DFT results

* Mg2 Pb2 Se5 Sn1 (I4mm, #107): DFT-r2SCAN a 4.209 angstrom, unit-cell parameter c 29.52 angstrom, ρ 6.200 g/cm^3, mean NN distance 2.758 angstrom
* Y2ScZn6Al6 (Fmmm): DFT-HSE06 near-Fermi-level density of states (DOS, window half-width ≈ 0.4 eV) 0.222 states/eV per atom
* B1 In1 N2 (R3m, #160): PET-OMAD-S (machine-learned potential) (remark: doubtful: the cell is unstable against strain in DFT) second-order elastic constant C11 59.80 GPa, second-order elastic constant C12 291.5 GPa, second-order elastic constant C13 109.8 GPa, second-order elastic constant C33 527.0 GPa, second-order elastic constant C44 66.88 GPa
* Sn (elemental tin) (Pm-3m, #221): vdW-DF3-opt2 near-Fermi-level density of states (DOS, window half-width ≈ 0.2 eV) 0.600 states/eV per atom, mean magnitude of the group velocity on the Fermi surface 13.11 10⁵ m/s